According to rev-vdW-DF2//r2SCAN+rVV10, the etch step (*NH)(*O)2SiF + CH3F(g) → (*NH)(*O)SiF2 + *OCH3 (CH3F breaking the Si-O back bond; NH in place of one of the site's O neighbours) on α-cristobalite SiO2(101) with 4.9 single silanols per nm² (1.63 nm² cell) (remark: r2SCAN+rVV10 missed its lab check on barriers) has an activation barrier relative to the adsorbed reactants of 3.20 eV, a relative TS energy (separated reactants = 0) of 2.78 eV and an Ea,rev of 1.67 eV.
According to rev-vdW-DF2//r2SCAN+rVV10, the etch step (*Si)2(*SiH)SiH + H2O(g) → (*Si)(*SiH)SiH(OH) + *SiH (H2O breaking the Si-Si back bond) on silicon (100)-(2×1) with a single hydrogen on each dimer atom (surface unit cell of 1.18 nm²) (remark: r2SCAN+rVV10 missed its lab check on barriers) has an activation barrier relative to the adsorbed state of 1.50 eV, a transition-state energy vs. reactants at infinite separation of 1.29 eV, a reverse reaction barrier of 1.30 eV and a max_(i<j) (Ej − Ei) along the reaction path of 1.50 eV.
According to HSE06-D3(BJ)//r2SCAN+rVV10, the reaction SiHCl3(g) → SiCl3* + H* (dissociative adsorption; SiCl3 goes to the Si atom and H to the Ge atom) at the two atoms of one dimer (bare Si and bare Ge) on 2×1-reconstructed Si(001), otherwise H-terminated (surface cell area 2.36 nm²) (remark: r2SCAN+rVV10 missed its lab check on barriers) has an activation barrier relative to the adsorbed state of 0.58 eV, a saddle-point energy relative to the separated reactants of 0.05 eV, an Ea,rev of 2.44 eV and a ΔE‡_overall, largest rise from any state to a subsequent one of 0.58 eV.
According to RPBE//r2SCAN+rVV10, the etch step (*N)3Si(NH2) + HF(g) + NH3(g) → (*N)3SiF + NH3(g) + NH3(g) (HF replacing NH2, with NH3 as the proton's relay) on NH₂/NH-terminated β-Si₃N₄(101̄0) (4.5 NH₂/nm², 4.5 NH/nm²) (1.32 nm² supercell) (remark: r2SCAN+rVV10 missed its lab check on barriers) has an activation barrier (from an intermediate) of 0.75 eV, a relative TS energy (separated reactants = 0) of 0.09 eV, a backward activation energy Ea,b (adsorbed products as reference) of 1.19 eV and an effective activation energy Ea,eff (largest rise from any state to any subsequent state, desorption included) of 0.78 eV.